DFT results

[transition-state theory on r2SCAN+rVV10] isolated Ir adatom on strained Cu(110) (in-plane εxx = εyy = −3%) (remark: not checked against measurements; the adatom is metastable, as it's lower once it enters or rearranges the surface; the adatom is partly embedded, or the surface buckles under it): Γ_hop per path in the second easiest direction at 25 °C = 9.1e-32 s⁻¹, Γ_hop per path in the second easiest direction at 100 °C = 5.6e-23 s⁻¹, Γ_hop per path in the second easiest direction at 250 °C = 5.9e-13 s⁻¹, Γ_hop per path in the second easiest direction at 400 °C = 2.1e-07 s⁻¹